First-principles data

acid hydrolysis of the Ge-O bond in GeH₃-OH by aqueous H₃O⁺, associative attack at 1 molar etchant, with 3 more water molecules included explicitly by PBE0-D3(BJ)/SMD//B3LYP-D4 (remark: this method missed its lab check) -> Gibbs free energy barrier at 25 °C (largest rise from the reactants or any preceding minimum) 32.1 kJ mol⁻¹, log10 of the Eyring rate constant per bond (s⁻¹) at 25 °C and 1 M etchant 7.2
aqueous Ge-O scission with HF as the etching species (GeH(SiH₃)₂-OH cluster for SiGe), 3 additional explicit waters, etchant concentration 1 mol/L, direct mechanism with no adduct formation, alternative to the lowest-energy path located by ωB97M-V/SMD//B3LYP-D4 (remark: this method missed its lab check) -> Gibbs free energy barrier at 25 °C (largest rise from the reactants or any preceding minimum) 65.5 kJ mol⁻¹
cleavage of Si(OH)₃-SiH₂BH₃⁻ at its Si-Si bond by OH⁻ in water, as a cluster model for boron-doped silicon, associative attack at 1 molar etchant, with 3 more water molecules included explicitly by PBE0-D3(BJ)/SMD//B3LYP-D4 (remark: this method missed its lab check; continuum solvation is poor at so high a charge) -> Gibbs free energy barrier at 25 °C (largest rise from the reactants or any preceding minimum) 84.5 kJ mol⁻¹, log10 of the Eyring rate constant per bond (s⁻¹) at 25 °C and 1 M etchant -2.0
aqueous hydrolysis of the germanium model compound Ge(GeH₃)(OH)₂-GeH₃ at the Ge-Ge bond, in water alone, 1 additional explicit solvent water, direct route with no adduct by LC-ωPBE-D3(BJ)/SMD//B3LYP-D4 (remark: this method missed its lab check; ωB97M-V's barriers for Ge and SiGe are far above those from measured etch rates) -> Gibbs free energy barrier at 25 °C (largest rise from the reactants or any preceding minimum) 169.6 kJ mol⁻¹, per-bond log10 TST rate (rate in s⁻¹) in water alone at T = 25 °C -16.9
wet-chemical oxidation of the Si-H bond of Si(OH)₃-H by H₂O₂ with added HF in aqueous solution, nonconcerted oxidation, 3 additional explicit H₂O, 1 M preformed etchant complex by r2SCAN-D4/SMD//B3LYP-D4 (remark: this method missed its lab check) -> Gibbs free energy barrier at 25 °C (largest rise from the reactants or any preceding minimum) 63.6 kJ mol⁻¹, common logarithm of the transition-state theory (TST) rate per bond per second with 1 molar pre-associated etchant at 25 °C 1.7
Si-N bond breaking by aqueous NH₄⁺/HF₂⁻ etchant in the Si nitride model cluster Si(NH₂)(OH)₂-NHSiH₃, 3 additional explicit water molecules, 1 M preassociated etchant, associative pathway by r2SCAN-D4/SMD//B3LYP-D4 (remark: this method missed its lab check; probably overstates the barrier, as another protonated group would leave first; ωB97M-V's Si-N barriers are far below those from measured etch rates) -> Gibbs free energy barrier at 25 °C (largest rise from the reactants or any preceding minimum) 38.5 kJ mol⁻¹, common logarithm of the transition-state theory (TST) rate per bond per second with 1 molar pre-associated etchant at 25 °C 6.1
the aqueous cleavage of the Si-O bond of Si(OH)F2-OSiH3 (a cluster model of SiO2) by HF, 2 further explicit waters, etchant at 1 mol/L, associative path by r2SCAN-D4/SMD//B3LYP-D4 (remark: this method missed its lab check) -> Gibbs free energy barrier at 25 °C (largest rise from the reactants or any preceding minimum) 29.1 kJ mol⁻¹, log10 of the Eyring rate constant per bond (s⁻¹) at 25 °C and 1 M etchant 7.7
reaction in which peracetic acid oxidizes the Ge–Si bond of the SiGe model cluster Ge(OH)₃–SiH₃ in water, 3 additional explicit water molecules, 1 M etchant, stepwise oxidation, alternative to the lowest pathway found by PBE0-D3(BJ)/SMD//B3LYP-D4 (remark: this method missed its lab check; ωB97M-V's barriers for Ge and SiGe are far above those from measured etch rates) -> Gibbs free energy barrier at 25 °C (largest rise from the reactants or any preceding minimum) 68.3 kJ mol⁻¹
oxidation of the Si–Ge bond in SiH₂(OH)-GeH₃ (a cluster model of SiGe) by aqueous H₂O₂ in the presence of HF, nonconcerted oxidation, 3 additional explicit H₂O, 1 M preformed etchant complex by LC-ωPBE-D3(BJ)/SMD//B3LYP-D4 (remark: this method missed its lab check; ωB97M-V's barriers for Ge and SiGe are far above those from measured etch rates) -> Gibbs free energy barrier at 25 °C (largest rise from the reactants or any preceding minimum) 103.1 kJ mol⁻¹, common logarithm of the transition-state theory (TST) rate per bond per second with 1 molar pre-associated etchant at 25 °C -5.3
hydrolytic cleavage of the titanium–oxygen bond of the TiO₂ model compound Ti(OH)₃-OTi(OH)₃ by H2O in an aqueous medium, 1 additional explicit water molecule(s), neat water, hydrolysis pathway by LC-ωPBE-D3(BJ)/SMD//B3LYP-D4 (remark: this method missed its lab check; the metal has fewer neighbors than in many solids, so may react far more easily than its film; the metal may hold too few waters; ωB97M-V's barriers on metals are below measured ones; forms with a further bridge, which can be much lower, were left out) -> Gibbs free energy barrier at 25 °C (largest rise from the reactants or any preceding minimum) 48.4 kJ mol⁻¹, per-bond log10 TST rate (rate in s⁻¹) in water alone at T = 25 °C 4.3
Sn–O bond cleavage in Sn(OH)₃-OSn(OH)₃ (a cluster model of SnO₂) by HF together with H₃O⁺ in aqueous solution, with 3 extra explicit solvent waters and 1 molar etchant (already assembled), an alternative to the lowest-lying pathway found, new ligand first attaches to the metal center by PBE0-D3(BJ)/SMD//B3LYP-D4 (remark: this method missed its lab check; the metal has fewer neighbors than in many solids, so may react far more easily than its film; the metal may hold too few waters; ωB97M-V's barriers on metals are below measured ones; forms with a further bridge, which can be much lower, were left out) -> Gibbs free energy barrier at 25 °C (largest rise from the reactants or any preceding minimum) 41.4 kJ mol⁻¹
aqueous-phase rupture of the Ge–N linkage in GeF₃-NHGe(OH)₃, a molecular model of surface-oxidised germanium nitride, by water alone, pure water, 3 explicit water molecules added, associative alternative to the lowest pathway identified by PBE0-D3(BJ)/SMD//B3LYP-D4 (remark: this method missed its lab check; rough, as a constrained structure stands in for a saddle) -> Gibbs free energy barrier at 25 °C (largest rise from the reactants or any preceding minimum) 39.7 kJ mol⁻¹
the aqueous cleavage of the Si-C bond of SiF3-CH2Cl (a cluster model of a low-k film, as made or after a plasma) by acid hydrolysis with H3O⁺, 3 further explicit waters, etchant at 1 mol/L, associative path by ωB97M-V/SMD//B3LYP-D4 (remark: this method missed its lab check; probably too high, as the hydronium must stay beside the bond) -> Gibbs free energy barrier at 25 °C (largest rise from the reactants or any preceding minimum) 179.8 kJ mol⁻¹, log10 of the Eyring rate constant per bond (s⁻¹) at 25 °C and 1 M etchant -18.7, log_10 of the per-bond second-order Eyring rate constant (M⁻¹ s⁻¹) at 25 °C in the dilute limit -18.7
NH₄⁺-assisted cleavage by F⁻ of the Si–N bond in a Si(CH₃)₃-NHSiH₃ cluster representing SiCN in water, 3 additional explicit water molecules, 1 M preassociated etchant, associative pathway by ωB97M-V/SMD//B3LYP-D4 (remark: this method missed its lab check; ωB97M-V's Si-N barriers are far below those from measured etch rates) -> Gibbs free energy barrier at 25 °C (largest rise from the reactants or any preceding minimum) 70.3 kJ mol⁻¹, common logarithm of the transition-state theory (TST) rate per bond per second with 1 molar pre-associated etchant at 25 °C 0.5
Si–C bond cleavage in the low-k organosilicate cluster model Si(OSiH₃)(OH)₂–CH₃ by OH⁻ with N(CH₃)₄⁺ in aqueous solution, 3 additional explicit water molecules, 1 M preassociated etchant, associative pathway by r2SCAN-D4/SMD//B3LYP-D4 (remark: this method missed its lab check; B3LYP-D4 and ωB97M-V disagree, so the saddle may be misplaced) -> Gibbs free energy barrier at 25 °C (largest rise from the reactants or any preceding minimum) 133.6 kJ mol⁻¹, common logarithm of the transition-state theory (TST) rate per bond per second with 1 molar pre-associated etchant at 25 °C -10.6
Si-H bond oxidation by HO₂⁻ in water (Si cluster model Si(SiH₃)₃-H), etchant conc. 1 M, single-step oxidation, 6 added explicit H₂O by ωB97M-V/C-PCM//B3LYP-D4 (remark: this method missed its lab check; probably too high, as this functional overestimates saddles with a long O-O bond) -> Gibbs free energy barrier at 25 °C (largest rise from the reactants or any preceding minimum) 97.1 kJ mol⁻¹, log10 of the Eyring rate constant per bond (s⁻¹) at 25 °C and 1 M etchant -4.2
HF-induced Hf–N bond rupture in the oxidized hafnium nitride surface model HfF₃-NH₂ under aqueous conditions, 3 additional explicit waters, etchant concentration 1 mol/L, via initial coordination of the entering group to the metal by PBE0-D3(BJ)/SMD//B3LYP-D4 (remark: this method missed its lab check; the metal has fewer neighbors than in many solids, so may react far more easily than its film; the metal may hold too few waters; ωB97M-V's barriers on metals are below measured ones) -> Gibbs free energy barrier at 25 °C (largest rise from the reactants or any preceding minimum) 52.6 kJ mol⁻¹, log10 of the Eyring rate constant per bond (s⁻¹) at 25 °C and 1 M etchant 3.6
aqueous Ga-As scission with HF as the etching species (Ga(OH)₂(H₂O)-AsH₂ cluster for GaAs), 6 additional explicit waters, etchant concentration 1 mol/L, via initial coordination of the entering group to the metal by ωB97M-V/C-PCM//B3LYP-D4 (remark: this method missed its lab check; the metal has fewer neighbors than in many solids, so may react far more easily than its film; the metal may hold too few waters; ωB97M-V's barriers on metals are below measured ones) -> Gibbs free energy barrier at 25 °C (largest rise from the reactants or any preceding minimum) 92.9 kJ mol⁻¹, log10 of the Eyring rate constant per bond (s⁻¹) at 25 °C and 1 M etchant -3.5
reaction Si(SiH₃)(OH)₂-SiH₃ + HF₂⁻ (Si-Si cleavage, aqueous, Si cluster model), associative path, 1 extra explicit water, 1 M etchant by ωB97M-V/C-PCM//B3LYP-D4 (remark: this method missed its lab check; with so few waters the barrier may be far off) -> Gibbs free energy barrier at 25 °C (largest rise from the reactants or any preceding minimum) 47.8 kJ mol⁻¹, log10 of the Eyring rate constant per bond (s⁻¹) at 25 °C and 1 M etchant 4.4
cleavage of the Ge–O bond by HF in water for the Ge(OH)₃-OSiH₃ cluster model of oxidized SiGe, no added explicit waters, c(etchant) = 1 mol dm⁻³, alternative associative mechanism, the lowest path found being another by DLPNO-CCSD(T)/CBS//B3LYP-D4 plus ωB97M-V/SMD solvation (remark: this method missed its lab check) -> Gibbs free energy barrier at 25 °C (largest rise from the reactants or any preceding minimum) 91.7 kJ mol⁻¹
aqueous oxidation of an edge SiF₂-Si linkage in an H-terminated 10-atom Si cluster that represents the (100) surface, by H₂O₂ in the presence of NH₃, nonconcerted oxidation, 3 additional explicit H₂O, 1 M preformed etchant complex by PBE0-D3(BJ)/SMD//B3LYP-D4 (remark: this method missed its lab check) -> Gibbs free energy barrier at 25 °C (largest rise from the reactants or any preceding minimum) 40.3 kJ mol⁻¹, common logarithm of the transition-state theory (TST) rate per bond per second with 1 molar pre-associated etchant at 25 °C 5.7
the aqueous cleavage of the In-P bond of In(OH)2(H2O)-PH2 (a cluster model of InP) by HF, 1 further explicit water, etchant at 1 mol/L, a path on which the metal first binds the new group by ωB97M-V/C-PCM//B3LYP-D4 (remark: this method missed its lab check; the metal has fewer neighbors than in many solids, so may react far more easily than its film; the metal may hold too few waters; ωB97M-V's barriers on metals are below measured ones) -> effective activation Gibbs energy at 25 °C (maximum rise above the lowest preceding minimum, reactants and off-path minima included) 100.5 kJ mol⁻¹, log10 of the Eyring rate constant per bond (s⁻¹) at 25 °C and 1 M etchant -4.8
the aqueous cleavage of the Zr-O bond of Zr(OH)3-OZr(OH)3 (a cluster model of ZrO2) by HF2⁻ with NH4⁺, 3 further explicit waters, etchant at 1 mol/L, its parts already together, an alternative to the lowest path found, a path on which the metal first binds the new group by ωB97M-V/SMD//B3LYP-D4 (remark: this method missed its lab check; the metal has fewer neighbors than in many solids, so may react far more easily than its film; the metal may hold too few waters; ωB97M-V's barriers on metals are below measured ones; forms with a further bridge, which can be much lower, were left out) -> Gibbs free energy barrier at 25 °C (largest rise from the reactants or any preceding minimum) 47.7 kJ mol⁻¹
the aqueous cleavage of the Ta-O bond of TaO(OH)2-OTaO(OH)2 (a cluster model of Ta2O5) by water, 3 further explicit waters, in pure water, hydrolysis by ωB97M-V/C-PCM//B3LYP-D4 (remark: this method missed its lab check; the metal has fewer neighbors than in many solids, so may react far more easily than its film; the metal may hold too few waters; ωB97M-V's barriers on metals are below measured ones; forms with a further bridge, which can be much lower, were left out) -> Gibbs free energy barrier at 25 °C (largest rise from the reactants or any preceding minimum) 68.7 kJ mol⁻¹, per-bond log10 TST rate (rate in s⁻¹) in water alone at T = 25 °C 0.8
aqueous cleavage of the Ga-O bond of Ga(OH)2(H2O)-OIn(OH)2(H2O) (a cluster model of an oxide of In, Ga, Zn or Sn, such as IGZO or ITO) by HF2⁻, 3 additional explicit waters, etchant concentration 1 mol/L, via initial coordination of the entering group to the metal by r2SCAN-D4/SMD//B3LYP-D4 (remark: this method missed its lab check; rough, as its top isn't a saddle; the metal has fewer neighbors than in many solids, so may react far more easily than its film; the metal may hold too few waters; ωB97M-V's barriers on metals are below measured ones; forms with a further bridge, which can be much lower, were left out) -> Gibbs free energy barrier at 25 °C (largest rise from the reactants or any preceding minimum) 39.4 kJ mol⁻¹, log10 of the Eyring rate constant per bond (s⁻¹) at 25 °C and 1 M etchant 5.9
hydrolytic cleavage of the zinc–tellurium bond of the ZnTe model compound Zn(OH)(H₂O)₂-TeH by H2O in an aqueous medium, microsolvated by 3 additional waters, hydrolysis in pure water by PBE0-D3(BJ)/SMD//B3LYP-D4 (remark: this method missed its lab check; the vibrations don't confirm a saddle; the metal has fewer neighbors than in many solids, so may react far more easily than its film; the metal may hold too few waters; ωB97M-V's barriers on metals are below measured ones) -> Gibbs free energy barrier at 25 °C (largest rise from the reactants or any preceding minimum) 51.1 kJ mol⁻¹, per-bond log10 TST rate (rate in s⁻¹) in water alone at T = 25 °C 3.8
the aqueous cleavage of the Y-O bond of Y(OH)2(H2O)-OY(OH)2(H2O) (a cluster model of Y2O3) by HF2⁻, 3 further explicit waters, etchant at 1 mol/L, a path on which the metal first binds the new group by r2SCAN-D4/SMD//B3LYP-D4 (remark: this method missed its lab check; the metal has fewer neighbors than in many solids, so may react far more easily than its film; the metal may hold too few waters; ωB97M-V's barriers on metals are below measured ones; forms with a further bridge, which can be much lower, were left out) -> Gibbs free energy barrier at 25 °C (largest rise from the reactants or any preceding minimum) 31.8 kJ mol⁻¹, log10 of the Eyring rate constant per bond (s⁻¹) at 25 °C and 1 M etchant 7.2
neutral hydrolysis of the Si–O bond in the Al silicate model cluster SiF₃-OAl(OH)₂(H₂O) in water, 3 additional explicit water molecules, pure water, associative mechanism by r2SCAN-D4/SMD//B3LYP-D4 (remark: this method missed its lab check; the metal has fewer neighbors than in many solids, so may react far more easily than its film; the metal may hold too few waters; forms with a further bridge, which can be much lower, were left out) -> Gibbs free energy barrier at 25 °C (largest rise from the reactants or any preceding minimum) 41.4 kJ mol⁻¹, per-bond log10 TST rate (rate in s⁻¹) in water alone at T = 25 °C 5.5
Si-H cleavage, Si(CH₃)₃-H cluster for H-rich SiC or SiCO, HF₂⁻, aqueous, 3 extra explicit H2O, [etchant] = 1 M, direct route, no adduct by ωB97M-V/C-PCM//B3LYP-D4 (remark: this method missed its lab check) -> Gibbs free energy barrier at 25 °C (largest rise from the reactants or any preceding minimum) 102.4 kJ mol⁻¹, log10 of the Eyring rate constant per bond (s⁻¹) at 25 °C and 1 M etchant -5.1
H₃PO₄-assisted hydrolysis of the Si-O bond of Si(CH₂CH₂CF₃)(OH)₂-OSiH₃ in water (cluster model of a low-k film or silane monolayer), 3 additional explicit water molecules, 1 M etchant, associative pathway, not the lowest path found by LC-ωPBE-D3(BJ)/SMD//B3LYP-D4 (remark: this method missed its lab check) -> Gibbs free energy barrier at 25 °C (largest rise from the reactants or any preceding minimum) 99.7 kJ mol⁻¹
reaction of aqueous HF₂⁻ and NH₄⁺ with Si(SiH₃)F₂-H that breaks its Si-H bond (a cluster representing silicon), 3 additional explicit water molecules, 1 M preassociated etchant, associative pathway by LC-ωPBE-D3(BJ)/SMD//B3LYP-D4 (remark: this method missed its lab check) -> Gibbs free energy barrier at 25 °C (largest rise from the reactants or any preceding minimum) 45.4 kJ mol⁻¹, common logarithm of the transition-state theory (TST) rate per bond per second with 1 molar pre-associated etchant at 25 °C 4.8
oxidation of the Ge–Si bond in SiGe (modeled as a Ge(SiH₃)₃-SiH₃ cluster) by H₂O₂ together with F⁻ in aqueous solution, 3 further explicit waters, etchant at 1 mol/L, its parts already together, a third alternative to the lowest path found, multistep oxidation by LC-ωPBE-D3(BJ)/SMD//B3LYP-D4 (remark: this method missed its lab check; ωB97M-V's barriers for Ge and SiGe are far above those from measured etch rates) -> Gibbs free energy barrier at 25 °C (largest rise from the reactants or any preceding minimum) 122.7 kJ mol⁻¹